Calculations on the band of the Si-O stretch of OH bonded to Si (mixed with the motion of the slab's own bonds; bend of OH bonded to Si; the higher in wavenumber of 2 such; 2 modes per cell) at the reacting site before the step O-MoCl4* + SiH4 → O-MoHCl3* + SiH3Cl (earlier: MoCl5 binds at O-H and loses Cl as HCl) on hydroxylated α-cristobalite SiO2(101) (single silanols, 4.9 OH/nm²) (1.6 nm² surface cell) with r²SCAN+rVV10 yield a mean bond distance of the stretching bonds of 1.623 angstrom, a Cartesian force constant of the bonded pair projected onto the bond axis of 27.1 eV/Å² and an assigned motion's contribution to the vibrational band of 53 %.